## ZrTaSi2 (Pmmm)
MACE-MPA-0 (machine-learned potential) results
volume: 16.8 Å³ per atom